Compound	Case	Method	Remark	Solute segregation energy from its most stable site in bulk Mo to the most favourable segregation site (negative for exothermic segregation) [eV]
[1-10]-axis Σ11 (113) symmetric tilt CSL boundary with silver solute atoms in body-centred cubic molybdenum	1.01 solute atoms/nm²	GGA-PBEsol	the same calculation in r2SCAN missed its lab check	-1.32